DFT results

We ran r²SCAN on Na2CoTiO4 (P2/c) and found that its theoretical minimum direct band gap is 1.26 eV.
We ran HSE on SnP<sub>2</sub>F<sub>2</sub> (Pm) and found that its theoretical minimum direct band gap is 1.51 eV.
We ran HSE06+D3 on (C<sub>2</sub>H<sub>8</sub>N)<sub>2</sub>(Br<sub>2</sub>)Br<sub>2</sub> (C2/m) and found that its theoretical minimum direct band gap is 3.35 eV and its density is 2.21 g/cc.
We ran r2SCAN+rVV10 on TiSnS<sub>3</sub> (Pnma) and found that its theoretical minimum direct band gap is 0.48 eV.
When C<sub>2</sub>NCl<sub>5</sub> (P2<sub>1</sub>/m) is calculated with r2SCAN+D4, the theoretical minimum direct band gap is 4.04 eV.
We ran r2SCAN+U on CsCoF<sub>4</sub> (P4/mmm) and found that its theoretical minimum direct band gap is 2.77 eV.
When Zn<sub>2</sub>P<sub>2</sub>S<sub>6</sub> (C2/m) is calculated with HSEsol, the theoretical minimum direct band gap is 3.55 eV, the density is 3.16 g/cc and the formation energy ΔE<sub>cp</sub> relative to the most competing phases is -2 meV/atom. In experiments on it, the density is 3.24 g/cm³ (monoclinic, calculated from lattice parameters, X-ray).
When RbCaYF<sub>6</sub> (F-43m) is calculated with HSE, the theoretical minimum direct band gap is 8.99 eV.